Crystal & Space group & Theory & Result \\
\hline
Y$_4$Sc$_3$ & R$\bar{3}$ & r2SCAN meta-GGA & minimum Y–Sc interatomic distance 3.28 Å; nearest-neighbour Y–Y distance 3.39 Å \\
Cs$_3$BS$_3$ & P2$_1$/c & r2SCAN+rVV10 & minimum B–S interatomic distance 1.83 Å; minimum Cs–B interatomic distance 3.34 Å; minimum Cs–S interatomic distance 3.41 Å \\
Ba3GaS4Cl & Pnma & r2SCAN+rVV10 & minimum Ga–S interatomic distance 2.23 Å; minimum Ba–S interatomic distance 3.03 Å; minimum Ba–Cl interatomic distance 3.14 Å \\
orthorhombic AuCa$_{3}$N & Pnma, no. 62 & r2SCAN meta-GGA & minimum Ca–N interatomic distance 2.41 Å; minimum Ca–Au interatomic distance 3.19 Å \\
KSnSb & P63mc & r2SCAN+rVV10 & minimum Sn–Sb interatomic distance 2.90 Å; minimum K–Sb interatomic distance 3.53 Å \\
Ag$_2$SnSe$_3$ & Fdd2 & r2SCAN+rVV10 & minimum Sn–Se interatomic distance 2.52 Å; minimum Ag–Se interatomic distance 2.55 Å \\
Nb$_5$Al & Cmmm & r2SCAN meta-GGA & nearest-neighbour Nb–Nb distance 2.78 Å; minimum Nb–Al interatomic distance 2.83 Å \\
Ca$_3$Y$_3$Pt$_4$ & Amm2 & r2SCAN meta-GGA & minimum Y–Pt interatomic distance 2.96 Å; minimum Ca–Pt interatomic distance 2.98 Å; nearest-neighbour Pt–Pt distance 2.98 Å \\